First-principles data

compound	case	functional	remark	result
amorphous In-Zn mixed oxide with a molar In-to-Zn ratio of 2:1	O atom (bonded to 2 In and 2 Zn; 3.33 Å from the defect) at interstitial H (charge +1; as a hydroxyl; nearest metals Zn at 2.4 Å, In at 2.6 Å, In at 2.8 Å, In at 2.8 Å and In at 3.4 Å)	r²SCAN	such values missed their lab check; a learned potential made the glass; includes a lasting rearrangement of the glass	quadrupole coupling C_Q of ¹⁷O 2.03 MHz; field-gradient asymmetry η 0.47
amorphous mixed oxide of indium, gallium and zinc in the atomic proportions 2:3:1	O atom (bonded to 1 In, 1 Ga and 1 Zn; 3.65 Å from the defect) at interstitial H (charge +1; as a hydroxyl; nearest metals Zn at 2.5 Å, In at 2.7 Å, Zn at 2.7 Å, In at 2.8 Å and Ga at 3.1 Å)	HSE06 on r2SCAN geometries	such values missed their lab check; a learned potential made the glass; includes a lasting rearrangement of the glass	quadrupole coupling C_Q of ¹⁷O 4.77 MHz
amorphous In-Ga-Zn oxide (In:Ga:Zn = 3:2:1)	O atom (bonded to 1 In and 2 Ga; 2.92 Å from the defect) at interstitial H (charge -1; as a hydroxyl; nearest metals Ga at 2.3 Å, Zn at 2.6 Å, In at 2.7 Å, Ga at 2.7 Å and Ga at 3.0 Å)	HSE06 on r2SCAN geometries	such values missed their lab check; a learned potential made the glass; it may ionize in a larger cell; metals trap two of the electrons, and in HSE06 such forms are almost never as stable as charge +1	quadrupole coupling C_Q of ¹⁷O 5.28 MHz
amorphous In-Ga mixed oxide with a molar In-to-Ga ratio of 2:1	O atom (bonded to 3 In and 1 Ga; 2.90 Å from the defect) at interstitial H (charge -1; as a hydroxyl; nearest metals In at 2.6 Å, In at 2.8 Å, In at 2.8 Å, In at 2.8 Å and Ga at 2.8 Å)	HSE06 on r2SCAN geometries	such values missed their lab check; a learned potential made the glass; metals trap two of the electrons, and in HSE06 such forms are almost never as stable as charge +1; includes a lasting rearrangement of the glass	quadrupole coupling C_Q of ¹⁷O 2.22 MHz
amorphous In-Zn mixed oxide with a molar In-to-Zn ratio of 1:3	O atom (bonded to 2 In and 2 Zn at 2.04 to 2.17 Å), undefected host, quenched structure no. 5	HSE06 on r2SCAN geometries	such values missed their lab check; a learned potential made the glass; the sign means little, as η is near 1	quadrupole coupling C_Q of ¹⁷O 2.63 MHz
amorphous mixed oxide of indium, gallium and zinc in the atomic proportions 1:4:1	O atom (bonded to 3 Ga at 1.90 to 1.95 Å), undefected host, quenched structure no. 7	HSE06 on r2SCAN geometries	such values missed their lab check; a learned potential made the glass	quadrupole coupling C_Q of ¹⁷O 6.20 MHz
amorphous mixed oxide of indium, gallium and zinc in the atomic proportions 4:1:1	O atom (bonded to 4 In; to 3 In without the defect; 3.18 Å from the defect) at an O vacancy (charge 0; the missing O was bonded to 4 In; nearest metals In at 1.9 Å, In at 2.2 Å, In at 2.3 Å, In at 2.7 Å and In at 3.9 Å)	HSE06 on r2SCAN geometries	such values missed their lab check; a learned potential made the glass	quadrupole coupling C_Q of ¹⁷O 3.19 MHz
amorphous Ga-Zn oxide (Ga:Zn = 2:1)	O atom (bonded to 3 Ga and 1 Zn; to 2 Ga and 1 Zn without the defect; 3.96 Å from the defect) at interstitial H (charge +1; as a hydroxyl; nearest metals Zn at 2.4 Å, Ga at 2.4 Å, Ga at 2.6 Å, Zn at 2.6 Å and Ga at 2.8 Å)	HSE06 on r2SCAN geometries	such values missed their lab check; a learned potential made the glass; includes a lasting rearrangement of the glass	quadrupole coupling C_Q of ¹⁷O -2.71 MHz
amorphous In-Zn mixed oxide with a molar In-to-Zn ratio of 1:1	O atom (bonded to 2 In and 1 Zn; 3.00 Å from the defect) at interstitial H (charge -1; as H on metal; nearest metals In at 1.8 Å, In at 2.7 Å, Zn at 2.9 Å, In at 2.9 Å and Zn at 3.5 Å)	r²SCAN	such values missed their lab check; a learned potential made the glass; the structure isn't a minimum in HSE06; usually not the lowest form at this charge	quadrupole coupling C_Q of ¹⁷O -5.11 MHz; field-gradient asymmetry η 0.63
amorphous mixed oxide of indium, gallium and zinc in the atomic proportions 1:3:6	O atom (bonded to 1 Ga and 3 Zn; 3.95 Å from the defect) at an O vacancy with one H 4.0 Å away (charge -1; as H on metal; the missing O was bonded to 2 Ga and 2 Zn; the metals nearest to the vacant site are Ga at 1.3 Å, Zn at 1.8 Å, Zn at 2.0 Å, Zn at 3.1 Å and Ga at 3.6 Å)	HSE06 on r2SCAN geometries	such values missed their lab check; a learned potential made the glass; metals trap two of the electrons, and in HSE06 such forms are almost never as stable as charge +1; includes a lasting rearrangement of the glass	quadrupole coupling C_Q of ¹⁷O -2.83 MHz
amorphous mixed oxide of indium, gallium and zinc in the atomic proportions 10:1:1	O atom (bonded to 3 In and 1 Zn; 3.74 Å from the defect) at an O vacancy holding two H (charge 0; as two H on metals; the missing O was bonded to 2 In and 1 Ga; nearest metals In at 1.8 Å, In at 2.1 Å, Ga at 2.9 Å, In at 3.2 Å and In at 3.5 Å)	HSE06 on r2SCAN geometries	such values missed their lab check; a learned potential made the glass	quadrupole coupling C_Q of ¹⁷O 2.40 MHz
amorphous Ga-Zn mixed oxide with a molar Ga-to-Zn ratio of 5:1	O atom (bonded to 3 Ga; 2.77 Å from the defect) at interstitial H (charge -1; as H on metal; nearest metals Ga at 1.6 Å, Ga at 1.7 Å, Ga at 2.8 Å, Ga at 3.0 Å and Ga at 3.1 Å)	r²SCAN	such values missed their lab check; a learned potential made the glass; usually not the lowest form at this charge	quadrupole coupling C_Q of ¹⁷O 2.43 MHz; field-gradient asymmetry η 0.74
amorphous In-Ga mixed oxide with a molar In-to-Ga ratio of 1:2	O atom (bonded to 2 In and 2 Ga; 2.90 Å from the defect) at interstitial H (charge -1; as H on metal; nearest metals Ga at 1.7 Å, In at 1.9 Å, Ga at 3.1 Å, Ga at 3.2 Å and In at 3.2 Å)	r²SCAN	such values missed their lab check; a learned potential made the glass; usually not the lowest form at this charge; includes a lasting rearrangement of the glass	quadrupole coupling C_Q of ¹⁷O -2.80 MHz; field-gradient asymmetry η 0.78
amorphous mixed oxide of indium, gallium and zinc in the atomic proportions 1:3:2	O atom (bonded to 2 In and 2 Zn; 2.92 Å from the defect) at an O vacancy (charge +2; the missing O was bonded to 1 In, 2 Ga and 1 Zn; nearest metals In at 2.0 Å, Ga at 2.3 Å, Zn at 2.4 Å, Ga at 2.4 Å and In at 2.7 Å)	LAK on r2SCAN geometries	such values missed their lab check; a learned potential made the glass; includes a lasting rearrangement of the glass	quadrupole coupling C_Q of ¹⁷O -1.68 MHz
amorphous mixed oxide of indium, gallium and zinc in the atomic proportions 4:2:3	O atom (bonded to 1 In, 1 Ga and 1 Zn; 3.16 Å from the defect) at an O vacancy (charge 0; the missing O was bonded to 2 In and 2 Zn; nearest metals Zn at 1.8 Å, In at 1.9 Å, Zn at 2.1 Å, In at 2.4 Å and Ga at 3.4 Å)	r²SCAN	such values missed their lab check; a learned potential made the glass; the sign means little, as η is near 1	quadrupole coupling C_Q of ¹⁷O 4.83 MHz; field-gradient asymmetry η 0.92
amorphous In-Zn oxide (In:Zn = 5:1)	O atom (bonded to 2 In and 1 Zn; 3.82 Å from the defect) at an O vacancy holding one H (charge -1; as H on metal; the missing O was bonded to 4 In; nearest metals In at 2.0 Å, In at 2.2 Å, In at 2.3 Å, In at 2.4 Å and Zn at 3.3 Å)	r²SCAN	such values missed their lab check; a learned potential made the glass; it may ionize in a larger cell; metals trap two of the electrons, and in HSE06 such forms are almost never as stable as charge +1	quadrupole coupling C_Q of ¹⁷O 4.49 MHz; field-gradient asymmetry η 0.52
amorphous In-Ga oxide (In:Ga = 1:5)	O atom (bonded to 3 Ga; 3.74 Å from the defect) at interstitial H (charge -1; as a hydroxyl; nearest metals Ga at 2.6 Å, Ga at 2.6 Å, Ga at 2.8 Å, Ga at 2.8 Å and In at 3.0 Å)	r²SCAN	such values missed their lab check; a learned potential made the glass; the structure isn't a minimum in HSE06; metals trap two of the electrons, and in HSE06 such forms are almost never as stable as charge +1; includes a lasting rearrangement of the glass	quadrupole coupling C_Q of ¹⁷O 6.36 MHz; field-gradient asymmetry η 0.32
amorphous mixed oxide of indium, gallium and zinc in the atomic proportions 2:1:2	O atom (bonded to 2 In, 1 Ga and 1 Zn at 1.85 to 2.58 Å), undefected host, quenched structure no. 6	r²SCAN	such values missed their lab check; a learned potential made the glass	quadrupole coupling C_Q of ¹⁷O 3.64 MHz; field-gradient asymmetry η 0.69
amorphous In-Ga oxide (In:Ga = 3:1)	O atom (bonded to 2 In and 1 Ga; 2.67 Å from the defect) at an O vacancy with one H 3.6 Å away (charge -1; as H on metal; the missing O was bonded to 3 In and 1 Ga; the metals nearest to the vacant site are Ga at 1.3 Å, In at 1.7 Å, In at 2.6 Å, In at 2.6 Å and In at 3.7 Å)	r²SCAN	such values missed their lab check; a learned potential made the glass; metals trap two of the electrons, and in HSE06 such forms are almost never as stable as charge +1	quadrupole coupling C_Q of ¹⁷O 5.55 MHz; field-gradient asymmetry η 0.32
amorphous In-Zn oxide (In:Zn = 1:2)	O atom (bonded to 1 In and 3 Zn; 3.47 Å from the defect) (the lower in coupling of 2 such) at an O vacancy with one H 4.2 Å away (charge -1; as H on metal; the missing O was bonded to 2 In and 2 Zn; the metals nearest to the vacant site are In at 1.6 Å, Zn at 2.0 Å, Zn at 2.5 Å, In at 3.1 Å and Zn at 3.3 Å)	HSE06 on r2SCAN geometries	such values missed their lab check; a learned potential made the glass; it may ionize in a larger cell; metals trap two of the electrons, and in HSE06 such forms are almost never as stable as charge +1	quadrupole coupling C_Q of ¹⁷O -2.97 MHz
amorphous In-Ga-Zn oxide (In:Ga:Zn = 2:1:3)	O atom (bonded to 1 In and 3 Zn; 2.65 Å from the defect) at an O vacancy holding one H (charge -1; as H on metal; the missing O was bonded to 2 In and 2 Zn; nearest metals Zn at 1.7 Å, In at 1.8 Å, Zn at 2.0 Å, In at 2.4 Å and In at 3.5 Å)	HSE06 on r2SCAN geometries	such values missed their lab check; a learned potential made the glass; it may ionize in a larger cell; metals trap two of the electrons, and in HSE06 such forms are almost never as stable as charge +1	quadrupole coupling C_Q of ¹⁷O -3.04 MHz
amorphous In-Ga-Zn oxide (In:Ga:Zn = 5:1:3)	O atom (bonded to 3 In and 1 Ga; 3.42 Å from the defect) at an O vacancy holding one H (charge -1; as H on metal; the missing O was bonded to 2 In and 2 Zn; nearest metals In at 1.6 Å, In at 2.0 Å, Zn at 2.1 Å, Zn at 3.2 Å and Zn at 3.5 Å)	HSE06 on r2SCAN geometries	such values missed their lab check; a learned potential made the glass; metals trap two of the electrons, and in HSE06 such forms are almost never as stable as charge +1	quadrupole coupling C_Q of ¹⁷O -2.85 MHz
amorphous In-Zn mixed oxide with a molar In-to-Zn ratio of 1:5	O atom (bonded to 1 In and 3 Zn; 3.59 Å from the defect) at an O vacancy holding one H (charge +1; as H on metal; the missing O was bonded to 4 Zn; nearest metals Zn at 1.9 Å, Zn at 2.0 Å, Zn at 2.1 Å, Zn at 3.1 Å and Zn at 3.1 Å)	HSE06 on r2SCAN geometries	such values missed their lab check; a learned potential made the glass; the sign means little, as η is near 1	quadrupole coupling C_Q of ¹⁷O -2.09 MHz
amorphous In-Ga-Zn oxide (In:Ga:Zn = 5:1:6)	O atom (bonded to 3 In; 2.71 Å from the defect) at an O vacancy holding one H (charge +1; as H on metal; the missing O was bonded to 3 In; nearest metals In at 2.1 Å, In at 2.3 Å, In at 2.5 Å, Zn at 3.4 Å and In at 3.5 Å)	HSE06 on r2SCAN geometries	such values missed their lab check; a learned potential made the glass	quadrupole coupling C_Q of ¹⁷O 3.18 MHz
amorphous form of In2O3	O atom (bonded to 4 In; 3.99 Å from the defect) at interstitial H (charge -1; as a hydroxyl; nearest metals In at 2.6 Å, In at 2.7 Å, In at 2.9 Å, In at 3.2 Å and In at 3.2 Å)	r²SCAN	such values missed their lab check; a learned potential made the glass; metals trap two of the electrons, and in HSE06 such forms are almost never as stable as charge +1; includes a lasting rearrangement of the glass	quadrupole coupling C_Q of ¹⁷O 3.25 MHz; field-gradient asymmetry η 0.56
amorphous Ga-Zn mixed oxide with a molar Ga-to-Zn ratio of 1:1	O atom (bonded to 1 Ga and 2 Zn; 3.33 Å from the defect) at an O vacancy holding one H (charge +1; as H on metal; the missing O was bonded to 1 Ga and 3 Zn; nearest metals Zn at 1.9 Å, Zn at 1.9 Å, Ga at 2.0 Å, Zn at 2.4 Å and Zn at 3.7 Å)	r²SCAN	such values missed their lab check; a learned potential made the glass	quadrupole coupling C_Q of ¹⁷O 5.34 MHz; field-gradient asymmetry η 0.35
amorphous In-Ga-Zn oxide (In:Ga:Zn = 1:2:1)	O atom (bonded to 2 In and 1 Ga; 3.02 Å from the defect) at an O vacancy holding one H (charge -1; as H on metal; the missing O was bonded to 2 In, 1 Ga and 1 Zn; nearest metals Zn at 1.9 Å, In at 2.3 Å, In at 2.3 Å, Ga at 2.5 Å and In at 3.4 Å)	HSE06 on r2SCAN geometries	such values missed their lab check; a learned potential made the glass; it may ionize in a larger cell; metals trap two of the electrons, and in HSE06 such forms are almost never as stable as charge +1	quadrupole coupling C_Q of ¹⁷O 3.45 MHz
amorphous InGaZnO4 cooled from the melt at 270 K/ps	O atom (bonded to 3 In and 1 Ga; to 2 In and 1 Ga without the defect; 3.56 Å from the defect) at an O vacancy holding one H (charge -1; as H on metal; the missing O was bonded to 1 In, 1 Ga and 2 Zn; nearest metals Ga at 1.7 Å, Zn at 1.9 Å, In at 2.1 Å, Zn at 2.2 Å and Zn at 3.4 Å)	HSE06 on r2SCAN geometries	such values missed their lab check; a learned potential made the glass; metals trap two of the electrons, and in HSE06 such forms are almost never as stable as charge +1	quadrupole coupling C_Q of ¹⁷O 3.29 MHz
amorphous mixed oxide of indium, gallium and zinc in the atomic proportions 3:1:1	O atom (bonded to 2 Ga and 1 Zn at 1.82 to 1.99 Å), undefected host, quenched structure no. 6	r²SCAN	such values missed their lab check; a learned potential made the glass	quadrupole coupling C_Q of ¹⁷O 4.05 MHz; field-gradient asymmetry η 0.59
amorphous Ga-Zn mixed oxide with a molar Ga-to-Zn ratio of 1:5	O atom (bonded to 1 Ga and 3 Zn; 3.65 Å from the defect) at an O vacancy (charge 0; the missing O was bonded to 4 Zn; nearest metals Zn at 1.6 Å, Zn at 1.7 Å, Zn at 1.9 Å, Zn at 2.4 Å and Zn at 3.1 Å)	HSE06 on r2SCAN geometries	such values missed their lab check; a learned potential made the glass	quadrupole coupling C_Q of ¹⁷O 2.86 MHz